Computed values

Crystal & Symmetry & System & Functional & Remark & Result \\
\hline
a-Si$_{3}$N$_{4}$ with 4.3 NH$_{2}$/nm² and 4.3 NH/nm² & - & tetrakis(dimethylamido)hafnium adsorbed on a full inhibitor layer of CF3COOH (bound by CF3COOH + NH2* → C2O2F3* + NH3; 3.4 per nm²), supercell area of 1.16 nm² & r²SCAN+rVV10 & not checked against measurements; one patch of a glass that a learned potential made; the slab has a lower form & molecular adsorption energy (negative if bound) -0.87 eV \\
4H-CSi & P6$_{3}$mc & Ca$_\text{Si}$ center, lowest formation energy configuration for each q & DD-r²SCAN & the spin is unsure; not checked against measurements & relaxation volume (charge 0) 13.5 Å³; slope of the formation energy with tensile biaxial strain in the (001) plane (charge 0) -393 meV/%; slope of the formation energy with tensile strain under uniaxial stress along [100] (charge 0) -157 meV/% \\